Calculated properties

formula & symmetry & case & method & result \\
\hline
ordered Sn0.25Ge0.5Si0.25 & I-42d & temperature: 300, doping: 20 & DFT-r2SCAN & complexity factor (n-type, 10²⁰ carriers/cm³, 300 K) 11.4; ratio of the maximum n-type power factor along the best axis to the worst-axis power factor at the same carrier concentration and 300 K 1.5; Nv*K* for holes (p = 10²⁰ cm⁻³, T = 300 K) 2.8; p-type power factor anisotropy at 300 K (best-axis peak over worst-axis value at the same doping) 1.1 \\
LiTl5Ag4S10 & I-4 & temperature: 300, doping: 20 & DFT-r2SCAN & complexity factor (n-type, 10²⁰ carriers/cm³, 300 K) 0.5; ratio of the maximum n-type power factor along the best axis to the worst-axis power factor at the same carrier concentration and 300 K 1.0; Nv*K* for holes (p = 10²⁰ cm⁻³, T = 300 K) 2.1; p-type power factor anisotropy at 300 K (best-axis peak over worst-axis value at the same doping) 1.3; dual-sign Seebeck coefficient at 300 K -161 μV/K \\